Q: What does PBEsol (partly with r2SCAN force constants) + T-matrix and Boltzmann transport give for B incorporated on the C sublattice in β-SiC (q = -1, defect density 1×10²⁰ cm⁻³, RTA at 300 K, without phonon-carrier scattering) (remark: the same calculation in r2SCAN missed its lab check on dopants that give free carriers; the defect's scattering is probably a little low; the change in the bonds probably reaches beyond the atoms calculated)?
A: The frequency below which phonons contribute 50% of κ$_{L}$ is 4.9 THz and the phonon MFP at 50% thermal conductivity accumulation is 690 nm.